First-principles data

Cs3 F9 Mg1 Pb2 (No. 164) | DFT (r2SCAN) | energy separation between the two highest valence bands: 1.38 eV